DFT results

HSE06 run on amorphous Si4O5N2, Hf on Si's site (remark: this method missed its lab check in oxides; a learned potential made the glass; HSE06 spreads holes too much in silica; only 3 of 6 sites gave a value; often inside a band) finished: standard deviation over sites of the vertical level above valence band (charge 0 to -1) = 0.42 eV
HSE06 run on a-N57.14Si42.86, interstitial H (H_i) (remark: this method missed its lab check in oxides; a learned potential made the glass; only 3 of 12 sites gave a value) finished: standard deviation over sites of the vertical level above valence band (charge 0 to -1) = 0.85 eV
HSE06 run on a-Si40N40O20 (at.%), interstitial C (C_i) (remark: this method missed its lab check in oxides; a learned potential made the glass) finished: standard deviation over sites of the vertical level above valence band (charge +2 to +1) = 0.53 eV, standard deviation over sites of the vertical level above valence band (charge +1 to +2) = 0.60 eV, standard deviation over sites of the vertical level above valence band (charge +1 to 0) = 1.26 eV, standard deviation over sites of the vertical level above valence band (charge 0 to -1) = 0.42 eV, standard deviation over sites of the vertical level above valence band (charge -1 to 0) = 0.80 eV, standard deviation over sites of the vertical level above valence band (charge -2 to -1) = 1.18 eV
HSE06 run on a-Ta28.57O71.43 (at.%), Ta-site Sn (Sn_Ta) (remark: this method missed its lab check; a learned potential made the glass) finished: standard deviation over sites of the vertical level above valence band (charge 0 to -1) = 0.06 eV, standard deviation over sites of the vertical level above valence band (charge -2 to -1) = 0.33 eV, standard deviation over sites of the vertical level above valence band (charge -3 to -2) = 0.52 eV
HSE06 run on a-Hf16.67Si16.67O66.67 (at.%), Si-site Ti (Ti_Si) (remark: this method missed its lab check; a learned potential made the glass; only 3 of 6 sites gave a value) finished: standard deviation over sites of the vertical level above valence band (charge +1 to 0) = 0.32 eV
HSE06 run on a-Sn33.33O66.67 (at.%), interstitial F (F_i) (remark: this method missed its lab check; a learned potential made the glass; often inside a band) finished: standard deviation over sites of the vertical level above valence band (charge 0 to -1) = 0.26 eV
HSE06 run on a-Hf33.33O66.67 (at.%), interstitial Cl (Cl_i) (remark: this method missed its lab check; a learned potential made the glass) finished: standard deviation over sites of the vertical level above valence band (charge +1 to 0) = 0.13 eV, standard deviation over sites of the vertical level above valence band (charge 0 to -1) = 0.31 eV
HSE06 run on amorphous Al2O3, interstitial N (remark: this method missed its lab check; a learned potential made the glass) finished: standard deviation over sites of the vertical level above valence band (charge +1 to 0) = 0.52 eV, standard deviation over sites of the vertical level above valence band (charge 0 to -1) = 0.31 eV, standard deviation over sites of the vertical level above valence band (charge -1 to 0) = 0.80 eV, standard deviation over sites of the vertical level above valence band (charge -3 to -2) = 0.68 eV